[HSE06 hybrid DFT] baddeleyite-type hafnium oxide, N(O)–Cu(i) center, charge +1, spin 1/2, on the O site with 3 Hf at a mean 2.08 Å, about C1 symmetry, nucleus: Hf with 6 O at 2.05 to 2.23 Å and 1 N at 2.14 Å, 2.9 Å from the atom with the most spin (remark: hardly checked against measurements for such a metal; the isotropic part lacks core polarization): isotropic ¹⁷⁷Hf hyperfine coupling a = -5.83 MHz, axial ¹⁷⁷Hf hyperfine coupling b (A∥ = a + 2b) = -0.15 MHz